DFT results

Compound; Symmetry; Functional; Remark; Formation enthalpy [eV per atom]
GaAlSe3; Cm; PBE; -; -0.66
K3NbO8; I-42m, no. 121; revTPSS; -; -1.36
TaSi3C2Ge2; P3m1; PBE; -; 0.19
WTaS3Se; P3m1; PBE+D3(BJ); -; -0.97
HfCoIrSi2; Cmme, no. 67; SCAN; doubtful: it includes the strain energy of another functional's geometry; -0.85
ordered HgS0.5Se0.5; R-3m, no. 166; PET-OMAD-S (machine-learned potential); -; -0.09
SbTaC2; P3m1, no. 156; PBE; -; 0.57
SnMoTe4; P2/m; LDA; doubtful: it includes the strain energy of another functional's geometry; -0.08